Computed values

amorphous InGaZnO4, O atom (neighbours Ga at 1.91 Å (which has 4 O), In at 2.13 Å (3 O), In at 2.20 Å (5 O); 2.96 Å from the defect) at an O vacancy holding one H (charge 0; as H on metal; the missing O was bonded to 3 In and 1 Zn; nearest metals Zn at 1.8 Å, In at 2.2 Å, In at 2.4 Å, In at 2.4 Å and Ga at 3.7 Å) by r²SCAN (remark: a learned potential made the glass; it may ionize in a larger cell; this form is never the stable one in HSE06) → s-orbital spin population in the atom's PAW sphere 0.006 electrons, p spin population ρ$_p$ inside the atom's PAW sphere 0.072 electrons
amorphous Ga-Zn mixed oxide with a molar Ga-to-Zn ratio of 2:1, Ga atom (neighbours O at 1.84, 1.85, 1.86, 1.99 and 2.16 Å; nearest metal Zn at 2.98 Å; 4.64 Å from the defect) at an O vacancy (charge +1; the missing O was bonded to 3 Ga; nearest metals Ga at 1.6 Å, Ga at 2.1 Å, Ga at 2.2 Å, Ga at 3.1 Å and Zn at 3.3 Å) by r²SCAN (remark: a learned potential made the glass; this form is never the stable one in HSE06) → s-orbital spin population in the atom's PAW sphere 0.002 electrons, p spin population ρ$_p$ inside the atom's PAW sphere 0.002 electrons, d-orbital spin population in the atom's PAW sphere 0.001 electrons